First-principles data

Formula & System & Method & Remark & Result \\
\hline
decomposition of Ni(CH2CHCH2)2* to Ni(CH2CHCH2)(CH2CHCH)* + H* over Al/Ni-terminated NiAl(110) in the presence of coadsorbed CH3CH(CH2)CH3 (2.1 nm⁻²) & surface cell area 0.94 nm² & harmonic transition-state theory on rev-vdW-DF2 & this method missed its lab check on clean surfaces' barriers; may be too fast, as any rise to the separated fragments isn't counted & log10 of the forward rate constant in s⁻¹ (200 °C) 9.9; log10 of the forward rate constant in s⁻¹ (300 °C) 10.5; log10 of the forward rate constant in s⁻¹ (400 °C) 11.0; log10 of the reaction probability per collision from the gas (300 °C, if the layer doesn't block it) -0.4 \\
reaction Cu(cyclo[CH2CH2CHCHCH2CHCHCH])* → Cu* + cyclo[CH2CH2CHCHCH2CHCHCH]* on Al/Cu-terminated θ-CuAl2(101) & - & harmonic transition-state theory on RPBE//rev-vdW-DF2 & the saddle has no imaginary mode on a rigid slab; the surface itself rearranges & log10 of the forward rate constant in s⁻¹ (200 °C) 3.5; log10 of the forward rate constant in s⁻¹ (300 °C) 5.0; log10 of the forward rate constant in s⁻¹ (400 °C) 6.0; log10 of the backward rate constant in s⁻¹ (300 °C, per site at unit coverages) 4.3 \\